First-principles data

hybrid DFT (HSE06) run on cubic diamond (carbon), Al-Be pair (AlC–BeC), charge +1, spin 1, about C3v symmetry, nucleus: C with 4 C at 1.50 to 1.55 Å, 1.5 Å from the atom with the most spin, mean of 3 alike finished: principal ¹³C hyperfine value (smallest in size) = -4.53 MHz, principal ¹³C hyperfine value (middle in size) = -6.93 MHz, principal ¹³C hyperfine value (largest in size) = -7.22 MHz, core-polarization part of the isotropic ¹³C hyperfine coupling = -0.01 MHz
hybrid DFT (HSE06) run on 4H-SiC [P63mc], Ga on Si's site next to interstitial F, 4H polytype, charge -1, spin 1/2, on the hexagonal site of Si, about C1 symmetry, nucleus: C with 3 Si at 1.85 to 1.87 Å and 1 Ga at 1.93 Å, 3.45 Å from the atom with the most spin (remark: this charge is never the stable one) finished: principal ¹³C hyperfine value (smallest in size) = 5.41 MHz, principal ¹³C hyperfine value (middle in size) = 5.48 MHz, principal ¹³C hyperfine value (largest in size) = 20.4 MHz, core-polarization part of the isotropic ¹³C hyperfine coupling = -5.34 MHz